First-principles data

- C3S2Cl4 (Pc): r2SCAN+D4 magnetic moment 0.0 μB per atom
- CoBe2 (Fd-3m): PBE volume 8 Å³ per atom
- KBe2H5 (C2): r²SCAN magnetic moment 0.0 μB per atom
- NiIn2 (Fm-3m): r²SCAN density 8.17 g/cm³, energy above competing phases 11 meV/atom, cohesive energy 3.34 eV/atom, states at Fermi level 0.43 per eV per atom
- AgF2 (Pbca): PBE density 5.25 g/cm³, energy above competing phases 7 meV/atom, cohesive energy 2.76 eV/atom; vs experiment: density = 5.942 g/cm³ (293 K)
- CdCo3S4 (P-43m): r²SCAN calculated band gap 1.0 eV
- UHf2N2 (R-3m): r²SCAN formation energy -1.4 eV per atom
- MnSe (P4/nmm): HSE06 magnetic moment 0.0 μB per atom